DFT results

At the r2SCAN meta-GGA level, CaMgRh2In2 in P2_1/m (treated as non-magnetic) shows a cell volume per atom of 20.1 Å^3/atom.
According to r²SCAN+rVV10, rock salt MnTe in Fm-3m has a calculated minimum direct band gap of 1.44 eV. In the lab, MnTe (NiAs type, P63/mmc) shows a smallest direct gap of 1.3 eV (approximate).
At the r2SCAN meta-GGA level, YFe8Ni4 in I4/mmm shows a magnetization M of 1.91 μ_B/atom.
According to r2SCAN meta-GGA, Na3YO3 in Pm-3m has a heat of formation of -2.31 eV per atom.
At the GW (G0W0 from r²SCAN) level, Sr3PCl3 in Pm-3m shows a calculated band gap of 3.44 eV.
At the r2SCAN meta-GGA level, TlHfF5 in Cmcm shows a cell volume per atom of 13.7 Å^3/atom.
At the r2SCAN meta-GGA level, GdGaAl in Imm2 shows a maximum atomic magnetic moment μ_max of 7.33 μB, a μ0M of 1.45 T, a magnitude of the spin polarization at the Fermi level of 29 % and a FM stabilisation energy against the most favourable competing order of 48 meV per magnetic atom.
At the r²SCAN+rVV10 level, Cs2Sn4Se9 in P1 shows a cell volume per atom of 32.6 Å^3/atom.
According to r2SCAN meta-GGA, RbHSe in P4/nmm has a volumetric mass density of 3.44 g/cc, a decomposition energy ΔEd (compound minus competing phases) of 30 meV atom⁻¹ and a cohesive energy of 2.67 eV per atom.
At the r2SCAN meta-GGA level, Sc2CoSn6 in Cmmm shows a heat of formation of -0.29 eV per atom.
According to HSE06 hybrid DFT, CdVF4 in I4_1md has a calculated minimum direct band gap of 1.36 eV.
At the r2SCAN meta-GGA level, Na5VO4F2 in P2_1 shows a heat of formation of -2.51 eV per atom.
At the r²SCAN+rVV10 level, Cs4CrP2I2 in P2/m shows a cell volume per atom of 41.5 Å^3/atom.
At the r2SCAN meta-GGA level, Cu4Rh5O10 in C2/m shows a heat of formation of -0.79 eV per atom.
According to DFT (PBEsol), SnGe4Te5 in R3m has a thermal pressure coefficient at room temperature (PBEsol) of 1.43 MPa/K.
At the r²SCAN+U level, PbNiO3 in R3c shows a maximal altermagnetic spin-splitting energy of 0.20 eV, an avg. altermagnetic splitting ΔE_avg of 0.035 eV and an energy by which the lowest altermagnetic ordering is favored over its best non-AM competitor of 12.8 meV per magnetic atom.
At the HSE06 hybrid DFT level, Be2GeO4 in I-42d shows a calculated minimum direct band gap of 6.00 eV.
At the r2SCAN meta-GGA level, Li2Mn2O3 in I4/mmm shows a cell volume per atom of 9.4 Å^3/atom.
According to r2SCAN meta-GGA, Ti3Sn in Fm-3m has a maximum atomic magnetic moment μ_max of 1.30 μB, a μ0M of 0.31 T, a magnitude of the spin polarization at the Fermi level of 35 % and a FM stabilisation energy against the most favourable competing order of 109.6 meV per magnetic atom.
According to PET-OMat, by classical dynamics, Li5Cr3O8 in C2 (element: Li, temperature: 800, vacancies: 2) (remark: an upper limit) has a log10 of the Li tracer diffusion coefficient (or its upper bound) at 800 K with 2% Li vacancies, from MD with a universal interatomic potential of -7.13 cm²/s and a log σ_ion (or upper bound) for Li from uMLIP MD at T = 800 K and 2% Li-site vacancy concentration of -2.25 S/cm.
At the HSEsol level, HfBr2Cl in Amm2 shows a calculated band gap of 0.81 eV.
At the r²SCAN+D4 level, P8O17 in P1 shows a volumetric mass density of 2.57 g/cc and a decomposition energy ΔEd (compound minus competing phases) of 72 meV atom⁻¹.
At the HSE06 hybrid DFT level, VReO6 in Cm shows a calculated minimum direct band gap of 2.90 eV.
According to DFT (PBE), YCuSi in P6_3/mmc has a bulk modulus B0 of 95 GPa.
According to r2SCAN meta-GGA, NaB5C in P4mm (treated as non-magnetic) has a cell volume per atom of 9.6 Å^3/atom.
According to DFT (PBE), CsAuCl2F in I4/mmm has a heat of formation of -1.30 eV per atom.
At the r2SCAN meta-GGA level, CsAgFeF6 in C2/c shows a heat of formation of -2.33 eV per atom.
According to r²SCAN+D4, GeP in P4/mmm has a volumetric mass density of 4.85 g/cc, a decomposition energy ΔEd (compound minus competing phases) of 117 meV atom⁻¹ and a total DOS at the Fermi energy of 0.25 per eV per atom. Experiment gives GeP (tetragonal high-pressure phase (distorted NaCl), quenched, I4mm) a density of 4.9 g/cm³ (X-ray density).
At the r2SCAN meta-GGA level, LaRu3Si2 in P6/mmm shows a heat of formation of -0.69 eV per atom.
At the DFT (PBEsol) level, TiTa8Te in P4/nmm (compare: mixture) shows a PBEsol equilibrium volume of 18.43 Å^3/atom and an E_form at the PBEsol level of -0.126 eV per atom.
At the HSE06 hybrid DFT level, Cs2AgAsSe4 in Fddd shows a calculated minimum direct band gap of 1.86 eV.
According to r2SCAN meta-GGA, BaCuGe in P6_3/mmc has a shear modulus of 22 GPa and an elastic modulus of 57 GPa.